DFT results

HSE06+D3(BJ) run on ordered Zr0.5Ti0.5Se2 [P2/m, no. 10] (remark: doubtful: the gap is so narrow that the bands may be crossed or inverted) finished: calculated electronic band gap = 0.07 eV